{"formula": "the second intermediate in the aqueous cleavage of the Si-O bond of Si(OH)3-OB(OH)3⁻ (a cluster model of borosilicate glass) by H2F3⁻", "case": "3 further explicit waters, etchant at 1 mol/L, associative path; at this point: adduct", "xc": "ωB97M-V/SMD//B3LYP-D4", "remark": "continuum solvation is poor at so high a charge", "Wiberg bond index (WBI) for the Si-O bond to the departing group": 0.35, "IAO net charge q(Si) of the central atom [e]": 1.91, "partial charge on the leaving oxygen from intrinsic atomic orbital analysis [e]": -0.73, "Si–F Wiberg index for the newly created bond": 0.51}
{"formula": "a 3-atom Ru cluster on α-cristobalite SiO2(101) with 2.4 OSiMe3 and 2.4 OH per nm²", "case": "lowest form found, unreacted with the surface", "xc": "r2SCAN+rVV10", "remark": "this method missed its lab check; may include a change of the surface itself; an atom lies within the surface; rests on an intact structure that is metastable against reacting with the surface", "energy released per atom when isolated adatoms aggregate into the cluster (positive if exothermic) [eV]": 1.89, "energy cost of splitting off one atom as an isolated adatom [eV]": 3.42, "formation energy per metal atom (reference: bulk metal) [eV]": 3.87, "Eb = (E_slab + n E_atom − E_cluster/slab)/n [eV]": 2.80}
{"formula": "vacancy on the Si sublattice near the nitrided SiO2/4H-SiC interface on the polar faces", "case": "3.8 Å into the 4H-SiC from interface 2, the C face, (000-1), of 4H-SiC against nitrided SiO2, at a site bonded to 4 C", "xc": "hybrid DFT (HSE06)", "remark": "one site in one model; this method missed its lab check", "E_opt(-2 → -3) above EV of 4H-SiC [eV]": 3.25, "E(q = -3, geometry of q = -2) − E(q = -3, relaxed geometry) [eV]": 0.42, "E_opt(-3 → -2) above EV of 4H-SiC [eV]": 2.44, "E(q = -2, geometry of q = -3) − E(q = -2, relaxed geometry) [eV]": 0.38, "mass-weighted displacement ΔQ between charge states -2 and -3 [amu^½ Å]": 1.0}
{"formula": "tungsten hemicarbide", "sg": "P-31m", "case": "Na impurity, chemical-potential range limited by precipitation of the pure elements or by vacancies forming spontaneously, without other compounds as competing phases", "xc": "optB86b-vdW on r2SCAN geometries", "remark": "not checked against measurements", "equilibrium activation energy for diffusion by the interstitial mechanism, relative to its most stable site (W-rich limit) [eV]": 5.82, "equilibrium activation energy for diffusion by the interstitial mechanism, relative to its most stable site (C-rich limit) [eV]": 5.90}
{"formula": "Re(0001) with 8.6 F/nm² on the terrace", "case": "etch step *ReF4 + *F → ReF5(g) (the Re is an adatom, and takes F from the terrace), 1.05 nm² surface cell", "xc": "r2SCAN+rVV10", "remark": "not checked against measurements; the open-shell product is less sure; the reference surface relaxed to a lower form; the surface rearranged as it relaxed", "effective barrier including desorption, defined as the largest rise from any state to a later state [eV]": 3.77}
{"formula": "hydrolysis of the Si–O bond of Si(CH3)2F-OSiH3 (a low-k organosilicate cluster model) in aqueous solution", "case": "3 additional explicit water molecules, pure water, associative pathway, not the lowest one found", "xc": "ωB97M-V/C-PCM//B3LYP-D4", "remark": "this method missed its lab check", "overall free-energy barrier ΔG‡ (25 °C, largest climb from the reactants or any earlier minimum) [kJ/mol]": 116.6}
{"formula": "tantalum heminitride", "sg": "P-31m", "case": "vacancy-mediated Zn diffusion, Ta-site substitutional–vacancy pair, vacancy also on the Ta site", "xc": "PBEsol on r2SCAN geometries", "remark": "not checked against measurements; activation energies built on it missed their lab check", "migration energy in the (001) plane [eV]": 3.62, "upper limit on the migration energy for diffusion in all three dimensions [eV]": 3.79, "highest transition-state energy among the impurity hops, referenced to the ground-state impurity–vacancy complex [eV]": 0.44}
{"formula": "non-crystalline In–Ga–Zn oxide with [In]:[Ga]:[Zn] = 1:3:6", "case": "O atom (bonded to 1 In, 1 Ga and 1 Zn; 2.90 Å from the defect) at an O vacancy holding one H (charge -1; as H on metal; the missing O was bonded to 1 In, 1 Ga and 2 Zn; nearest metals Zn at 1.9 Å, Zn at 2.0 Å, Ga at 2.0 Å, In at 2.2 Å and Zn at 2.8 Å)", "xc": "DFT (r2SCAN)", "remark": "not checked against measurements; a learned potential made the glass; it may ionize in a larger cell; metals trap two of the electrons, and in HSE06 such forms are almost never as stable as charge +1; without the cell's charged background, about 0.2 eV higher per unit of positive charge; with the core hole its sign may differ", "O 1s BE shift (initial state only) vs. mean O BE of the defect-free film [eV]": -0.54, "initial-state O 1s core-level shift (CLS) from the same atom's binding energy in the pristine structure [eV]": -0.21}
{"formula": "anatase TiO2 with 1 Gd for Ti and 1 F for O in 16 formula units", "case": "lowest arrangement found, stress-free, space group Pm, the ideal anatase cell's axes a ≤ b", "xc": "r2SCAN+rVV10", "remark": "not checked against measurements; functionals give different space groups; includes local shifts around the defects", "average Ti polar off-centering along a [angstrom]": 0.000, "average polar displacement of Ti along b [angstrom]": 0.009, "site-averaged Ti polar displacement δc [angstrom]": 0.022}
{"formula": "reaction CH3C(C)NCCHN* → CH3C(C)NC* + HCN* on Al/Co-terminated CoAl(110) precovered with 2.2 I per nm²", "case": "surface cell area 0.91 nm²", "xc": "harmonic transition-state theory on r2SCAN+rVV10//rev-vdW-DF2", "remark": "the same calculation in rev-vdW-DF2 missed its lab check on clean surfaces' barriers; the energy of spin polarization is rev-vdW-DF2's; the barrier may be too high, as the path starts above the reactants' lowest state; the program warned about an electronic state; the slab's lower magnetic state isn't used", "common logarithm of the rate constant of the back reaction in s⁻¹ per site, at 300 °C and unit coverages": -7.0}
{"formula": "wurtzite-structure CdSe (P6₃mc) with an Cl concentration of 1.1×10²¹ cm⁻³, i.e. 6.25% of the Se replaced", "case": "neutral dopant repeated periodically, cell clamped at the dopant-free r2SCAN+rVV10 lattice, SO coupling ignored", "xc": "LAK on r2SCAN geometries", "remark": "not checked against measurements", "Fermi level relative to the conduction band minimum [eV]": 1.332}
{"formula": "the reaction WO2Cl2* → WO2Cl* + Cl* on Si-terminated tetragonal WSi2(112) precovered with 4.0 N(CH3)2 per nm²", "case": "1.24 nm² cell", "xc": "optB88-vdW//rev-vdW-DF2", "remark": "the same calculation in rev-vdW-DF2 missed its lab check on clean surfaces' barriers; the surface itself rearranges; the layer rearranges into a higher form than its reference, and a lower one may exist; the saddle has no imaginary mode on a rigid slab", "ETS − EIS, with the adsorbed reactant as initial state [eV]": 0.80}
{"formula": "clean Pt(111)", "case": "ordered monolayer of the alcohol C4H10O (R-OH → RO* + ½ H2, R = butyl), Γ = 3.75 molecules nm⁻², 1/cell", "xc": "BEEF-vdW on rev-vdW-DF2 geometries", "remark": "this kind of calculation missed its lab check; such changes were mostly too negative", "ΔΦ [eV]": -0.83}
{"formula": "gas-phase protolysis Sc(Me-amd)Cp2 + HCl → ScCp2Cl + HMe-amd", "case": "HMe-amd: N,N'-dimethylacetamidine, Me-amd: N,N'-dimethylacetamidinate", "xc": "r2SCAN-D4//ωB97X-D3(BJ)", "remark": "the same calculation in ωB97M-V missed its lab check on activation energies", "298 K enthalpy of the transition structure for elementary step 2 of 2 on the singlet PES relative to infinitely separated reactants [kJ/mol]": -16.9}
{"formula": "single O atom inserted into amorphous Ru80P20", "case": "in one cell, highest saddle point of the easiest endless diffusion path, with Ru neighbours at 1.95, 2.00, 2.03 and 2.06 Å, ZPE neglected", "xc": "DFT (r2SCAN)", "remark": "not checked against measurements; for H in metallic glasses such barriers are mostly above the measured ones; a learned potential made the glass", "permeation activation energy EP per atom relative to O2 gas in its triplet state [eV]": 0.88}
{"formula": "4H-carborundum", "sg": "P6_3mc", "case": "(B(C) + Mg(Si)) complex, 4H stacking, q = -1, on lattice sites C (4 × Si, d = 1.89 Å) and Si (4 × C, d = 1.89–1.90 Å)", "xc": "DFT (r2SCAN)", "average net Bader charge of 2 silicon atoms at a distance of 4.0 Å from the defect centre [e]": 2.73}
{"formula": "the gas-phase ligand exchange CoCl2 + AlH(CH3)2 → CoHCl + Al(CH3)2Cl", "xc": "collision-limit rate theory on r2SCAN-D4//ωB97X-D3(BJ)", "remark": "not checked against measurements; no saddle was found, and the real rate may be far lower; one step's saddle wasn't found in DFT; the pair may be trapped as a complex", "log10 of an upper bound on the high-pressure-limit rate coefficient in cm³ molecule⁻¹ s⁻¹ at 100 °C": -9.5, "log10 of an upper bound on the high-pressure-limit rate coefficient in cm³ molecule⁻¹ s⁻¹ at 200 °C": -9.4, "log10 of an upper bound on the high-pressure-limit rate coefficient in cm³ molecule⁻¹ s⁻¹ at 300 °C": -9.4, "log10 of an upper bound on the high-pressure-limit rate coefficient in cm³ molecule⁻¹ s⁻¹ at 400 °C": -9.4}
{"formula": "O-vacancy defect in a-In-Al-Zn-O of metal composition In:Al:Zn = 3:1:2 (atomic)", "case": "averaged over sites", "xc": "HISS", "remark": "a learned potential made the glass; leaves out levels buried in the valence band, so may be too shallow; some of its traps are shallow in r2SCAN, and may ionise in a larger cell", "filled Kohn-Sham defect level relative to the conduction band minimum, charge 0 [eV]": -1.71}
{"formula": "Co at the symmetric Σ9 (221)[1-10] tilt GB in Rh (fcc)", "case": "taking the place of rhodium atoms, 1.15 solute atoms per square nanometre", "xc": "LDA + Landauer transport", "remark": "the same calculation in r2SCAN missed its lab check on pure metals' clean boundaries; what a magnetic solute adds depends strongly on the functional; may not be converged", "spin-resolved specific resistance (spin up) [fΩ m²]": 0.799, "specific resistance of the spin-down channel [fΩ m²]": 0.820}
{"formula": "amorphous SiO2 capped with amorphous HfO2", "case": "O atom (bonded to 3 Hf at 2.05 to 2.11 Å; 2.5 Å from the defect's centre; 2.1 Å into the amorphous HfO2 from the interface) at an O vacancy with added H (charge -1; 1.6 Å into the amorphous HfO2 from the interface) in a stack", "xc": "r2SCAN ΔSCF on HSE06 geometries", "remark": "atoms' shifts narrowly missed their lab check; one small model of the interface; includes a wider rearrangement of the stack; atoms move off their sites", "core-level shift (CLS) of O 1s from its mean binding energy inside the pristine (defect-free) amorphous HfO2 [eV]": -0.35}
{"formula": "elemental silicon", "case": "(Ag(Si) + H(i)) complex, charge 0, spin 1, about C3v symmetry, nucleus: Ag with 1 H at 1.96 Å and 3 Si at 2.43 to 2.44 Å, part of the defect, 2.43 Å from the atom with the most spin", "xc": "PBEsol on HSE06 geometries", "remark": "not fully relaxed", "N↑ − N↓ in the atom's Voronoi cell [electrons]": 0.223}
{"formula": "8-formula-unit perovskite CaTiO3 supercell with 1 K for Ca and 1 Ta for Ti", "case": "SG P1, 1 SQS cell, unstressed", "xc": "r2SCAN+rVV10", "remark": "not checked against measurements", "average Ta–ligand bond length [angstrom]": 1.975, "minimum Ta bond distance d_min [angstrom]": 1.955, "effective CN of Ta atoms": 6, "largest deviation of Ta from its ideal lattice site [angstrom]": 0.05, "largest deviation of O from its ideal lattice site [angstrom]": 0.49}
{"formula": "SiH2I2* → SiHI2* + H* on NbSi2(10-12), Si-terminated, 7.8 CH3O nm⁻² precoverage", "case": "surface cell area 1.53 nm²", "xc": "RPBE//rev-vdW-DF2", "remark": "the surface itself rearranges; it may split as it lands; the barrier may be too high, as the path starts above the reactants' lowest state; the layer rearranges into a higher form than its reference, and a lower one may exist; the barrier may be too low, as DFT didn't follow the whole path; the reactant is unbound in this method, so this means little", "ETS − EIS, with the adsorbed reactant as initial state [eV]": 2.14}
{"formula": "gaseous BH2N(C(CH3)(NCH3))(CH3)", "case": "10 Pa in 100 Pa N2", "xc": "unimolecular rate theory on ωB97M(2)//PBE0-D3(BJ)", "remark": "the same calculation in ωB97M-V missed its lab check on main-group rates; faster routes may be missing", "log10(k_max / s⁻¹) for total one-step unimolecular decomposition at 100 °C, with k_max an upper bound": -18.4, "log10(k_max / s⁻¹) for total one-step unimolecular decomposition at 200 °C, with k_max an upper bound": -10.6, "log10(k_max / s⁻¹) for total one-step unimolecular decomposition at 300 °C, with k_max an upper bound": -5.5, "log10(k_max / s⁻¹) for total one-step unimolecular decomposition at 400 °C, with k_max an upper bound": -1.9}
{"formula": "gaseous BHBr", "case": "name: bromohydridoboron", "xc": "binary-encounter-Bethe (BEB) theory on G0W0 levels//ωB97X-D3(BJ)", "remark": "not checked against measurements", "Maxwellian electron-impact ionization rate coefficient at Te = 2 eV [m³/s]": 2.5e-16, "Maxwellian electron-impact ionization rate coefficient at Te = 3 eV [m³/s]": 1.9e-15, "Maxwellian electron-impact ionization rate coefficient at Te = 5 eV [m³/s]": 1.1e-14, "Maxwellian electron-impact ionization rate coefficient at Te = 10 eV [m³/s]": 5.3e-14}
{"formula": "cerium-doped R3m InGaZnO4 with a dopant concentration of 1.4×10²¹ cm⁻³ (11.1% of the indium sites)", "case": "gallium and zinc occupying different crystal layers, neutral dopant superlattice, r2SCAN cell parameters of the undoped host, SOC excluded", "xc": "LAK on r2SCAN geometries", "remark": "the same calculation in HSE06 missed its lab check; dopant states pin the Fermi level, so the carrier count is an estimate", "computed doping-induced change in the separation of the host-like conduction and valence band edges [eV]": 0.157}
{"formula": "Mo(CO)6/NH3 thermal ALD process for Mo on Mo(321)", "case": "doses: 10 Pa for 2 s then 100 Pa for 10 s, with 5 s purges", "xc": "a mean-field microkinetic model on optB88-vdW//rev-vdW-DF2 (worse than guessing on published processes)", "remark": "this model missed its lab check; every site acts as a step edge in the model; the model has no sink for the precursor's carbon, so any that stays limits growth; saturation is unsure, as dense layers rebuild the surface; unlimited, CVD-like growth from an endless supply of gas, with solid C favoured; the precursor alone deposits more if its residues can form a compound", "net Mo gain per ALD cycle at a substrate temperature of 200 °C [atoms/nm²]": 6.9}
{"formula": "HfF4(-111)", "case": "reaction Hf* + 4 F* + HNMe2(g) → Hf vacancy + HfF3(NMe2)(g) + HF(g) at a top Hf atom (originally bonded to 6 F), 1.78 nm² cell", "xc": "HSE06-D3(BJ)//r2SCAN+rVV10", "remark": "r2SCAN+rVV10 missed its lab check on which materials etch", "net reaction energy per atom removed [eV]": 3.83}
{"formula": "monoclinic zirconium(IV) oxide", "sg": "P2_1/c", "case": "point defect Ni(Zr), charge +2, spin 1, about C1 symmetry, nucleus: Zr with 7 O at 2.03 to 2.38 Å, 2.38 Å from the atom with the most spin", "xc": "PBEsol on HSE06 geometries", "remark": "hardly checked against measurements for such a metal; a lower, rearranged state exists; the isotropic part lacks core polarization", "b(⁹¹Zr) (axial hf coupling, A∥ = a + 2b) [MHz]": -0.40}
{"formula": "hydroxylated monoclinic HfO2(001), with 7.6 bridging OH per nm²", "case": "surface Hf atom (bonded to 6 O, and to N of the adsorbate; 1.1 Å below the adsorbate-free surface's top heavy atom) beside the adsorbed product of the step O-Hf(C5H5)(NMe2)2* + H2O → O-Hf(C5H5)(NMe2)(OH)* + HNMe2 (earlier: HfCp(NMe2)3 binds at O-H and loses NMe2 as HNMe2), coverage 0.95 per nm²", "xc": "r2SCAN+rVV10", "remark": "the product may have lower forms", "minimum bond distance r_min(Hf–O) [angstrom]": 2.01, "length of the longest hafnium–oxygen bond [angstrom]": 2.28, "surface–adsorbate Hf–N bond length [angstrom]": 2.42}
{"formula": "sapphire (aluminum(III) oxide)", "case": "(Cl(O) + Zr(Al)) complex, charge +1, spin 1/2, about C1 symmetry, nucleus: Zr with 5 O at 2.01 to 2.27 Å and 1 Cl at 2.39 Å, part of the defect and with the most spin", "xc": "DD-PBE0 on HSE06 geometries", "remark": "hardly checked against measurements for such a metal; much of the isotropic part may be the PAW potential's error; the isotropic part is numerically unsure by about 3 MHz; the orbital term is left out, and may be large; the isotropic part lacks core polarization", "isotropic ⁹¹Zr HFCC [MHz]": 150}
{"formula": "H2 on the Al-precovered (16.4 atoms nm⁻²), Al/Sc-terminated Al3Sc(111) surface", "case": "surface cell area 1.16 nm²", "xc": "rev-vdW-DF2", "adsorption-induced work function change [eV]": -0.01, "upper end of the adsorbate's harmonic vibrational spectrum [1/cm]": 4260}